Simulation summary

Q: What does rev-vdW-DF2 give for the decomposition of surface-bound HCN to surface-bound CN and hydrogen adatom on Ru(0001)?
A: The C-H bond length in the transition state (breaking bond) is 1.47 Å, the transition-state imaginary-mode wavenumber with immobile slab atoms, sign dropped is 791 cm^-1, the net QTAIM charge on the adsorbate in the transition state is -0.71 e and the zero-point energy correction to the forward activation energy is -0.15 eV.